Q: What does PBE0-D3(BJ) give for the gas-phase reaction CrI2 → CrI + I?
A: The Cr-I bond length to the leaving ligand in the reactant is 2.521 Å, the total Wiberg-Mayer bond order to the leaving ligand is 0.82, the inverse compliance constant of the breaking bond is 154 N/m, the atoms-in-molecules (AIM) charge on the leaving ligand in the reactant is -0.54 e and the non-ZPE-corrected dissociation energy to fragments in their unrelaxed geometries is 259 kJ mol⁻¹.